When α-CuNaPO$_4$ is calculated with r2SCAN+U, the antiferromagnetic ordering temperature is 19 K, the MFA critical temperature T$_c$ is 27 K, the θ$_{CW}$ is -15 K, the energy span of the magnon dispersion is 15 meV, the spin-wave velocity v$_{sw}$ (maximum) is 5.4 km s⁻¹ and the lowest spin-wave speed c$_{min}$ is 3.8 km s⁻¹.
We ran r2SCAN+rVV10 on C$_{15}$H$_{13}$F (Cc) and found that its stiffness coefficient c$_{44}$ is 4.3 GPa, its stiffness coefficient c$_{55}$ is 3.5 GPa, its stiffness coefficient c$_{66}$ is 7.0 GPa, its stiffness coefficient c$_{15}$ is 1.3 GPa, its stiffness coefficient c$_{25}$ is 1.4 GPa and its stiffness coefficient c$_{35}$ is -1.2 GPa.
We ran r2SCAN+rVV10 on GdKTeSe (R3m) and found that its electric field gradient (EFG) V$_{zz}$ at potassium nuclei is -1.04 ×10²¹ V/m², its (V$_{xx}$ − V$_{yy}$)/V$_{zz}$ at the K site is 0.00, its magnitude of the K quadrupole coupling constant is 1.52 MHz, its highest ν$_{NQR}$(K) is 0.759 MHz, its electric field gradient (EFG) V$_{zz}$ at gadolinium nuclei is 2.15 ×10²¹ V/m² and its (V$_{xx}$ − V$_{yy}$)/V$_{zz}$ at the Gd site is 0.02.
We ran r2SCAN on the barium lanthanum zirconium oxide Ba$_2$LaZrO$_6$ (C2/m) and found that its zirconium 4d occupation number per atom is 1.8, its band center ε_4d − E$_F$ of occupied Zr states is -2.35 eV, its oxygen 2p occupation number per atom is 5.0 and its band center ε_2p − E$_F$ of occupied O states is -1.34 eV.
We ran r2SCAN+rVV10 on Fr4I3Cl (Cmmm) and found that its ΔE(VB1–VB2) is 0.01 eV.
We ran r2SCAN on AgZn7 (Fm-3m) and found that its average Ag Bader charge is -0.34 e and its average Zn Bader charge is 0.05 e.
We ran r2SCAN on the vanadium manganese boride VMn$_2$B$_4$ (Immm) and found that its Mn atomic magnetic moment μ(Mn) is 2.28 μ_B.
We ran r2SCAN+U+rVV10 shifted to the HSE06 gap on low-temperature chromium triiodide and found that its long-wavelength limit of the optical refractive index n$_∞$ is 2.54, its electronic dielectric constant is 6.44, its n at 589 nm is 3.44, its zero-frequency electronic birefringence Δn(0) is 0.119, its optical birefringence at 589 nm is 0.307 and its energy at which direct absorption first reaches 1 per micrometre is 2.03 eV.
When Ca10InNb5O24 (P1) is calculated with r2SCAN, the hole effective mass at 3° from the b axis is 4.5 m₀ and the valence-band hole effective mass at an angle of 11° to the reciprocal axis c* is 21 m₀.
When H$_2$Br$_4$Se$_2$ (P1) is calculated with r2SCAN+rVV10, the mean Bader atomic volume of hydrogen is 5.2 Å³, the mean Bader atomic volume of selenium is 27.0 Å³ and the mean Bader atomic volume of bromine is 37.6 Å³.
We ran r2SCAN+U on the lead cobalt plutonium oxide PbCoPuO$_6$ (P$\bar{3}$1c) and found that its magnitude of the spin contribution to the plutonium magnetic moment in the presence of SOC is 1.10 μ_B.
When intermetallic Sr$_3$Pd$_4$Zn$_4$ (Immm) is calculated with r2SCAN, the stiffness coefficient c$_{44}$ is 21.7 GPa, the stiffness coefficient c$_{55}$ is 25.9 GPa and the stiffness coefficient c$_{66}$ is 20.6 GPa.
We ran r2SCAN+U on CuPuF6 (P-1) and found that its average volume per atom is 15 Å^3/atom.
We ran r2SCAN+U on MnCsPO$_4$ (Pna2$_1$) and found that its average Cs Bader charge is 0.90 e, its average Mn Bader charge is 1.55 e, its average P Bader charge is 3.88 e and its average O Bader charge is -1.58 e.
We ran r2SCAN+rVV10 on Sr$_3$Ba$_3$Sb$_4$As$_2$ (P$\bar{6}$2m) and found that its arsenic 4s occupation number per atom is 1.8, its band center ε_4s − E$_{VBM}$ of occupied As states is -9.92 eV, its arsenic 4p occupation number per atom is 4.5 and its band center ε_4p − E$_{VBM}$ of occupied As states is -1.87 eV.
We ran r2SCAN on BaNpP$_2$O$_8$ (C2/c) and found that its stiffness coefficient c$_{44}$ is 55.5 GPa, its stiffness coefficient c$_{55}$ is 22.5 GPa, its stiffness coefficient c$_{66}$ is 18.2 GPa, its stiffness coefficient c$_{15}$ is 14.6 GPa, its stiffness coefficient c$_{25}$ is -3.5 GPa and its stiffness coefficient c$_{35}$ is -13.0 GPa.